Simulation summary

According to DFT-r2SCAN, Cs2O15V4Zn4 (C2/c) has a Vzz(Cs) of -5.41 ×10²¹ V/m², an EFG asymmetry (Cs) of 0.77, a magnitude of CQ(Cs) of 0.449 MHz and a highest-frequency Cs NQR line of 0.090 MHz.